Calculated properties

| compound | symmetry | functional | mean density of states in a window of roughly ±0.2 eV centred on E$_F$ [states/eV per atom] |
|---|---|---|---|
| Mg2LaAu4Zn | R-3m | PBEsol | 0.484 |